DFT results

LAK on r²SCAN geometries predicts that an In atom (neighbours O at 2.08, 2.11, 2.17, 2.17, 2.29 and 2.59 Å; nearest metal In at 3.18 Å; 5.01 Å from the defect) at an O vacancy (charge +1; the missing O was bonded to 4 In; nearest metals In at 2.2 Å, In at 2.3 Å, In at 2.5 Å, In at 2.5 Å and Ga at 3.5 Å) in low-density non-crystalline InGaZnO4 (mass density 5.53 g/cm³) (remark: not checked against measurements; a learned potential made the glass; the isotropic part lacks core polarization; this form is never the stable one in HSE06) has an isotropic hyperfine interaction with the indium-115 nucleus of 84.0 MHz, a ¹¹⁵In A-tensor principal value (smallest by absolute value) of 80.0 MHz, a middle eigenvalue of the In-115 hyperfine matrix (ordered by magnitude) of 81.0 MHz and a largest-magnitude principal value of the ¹¹⁵In hyperfine tensor of 90.0 MHz.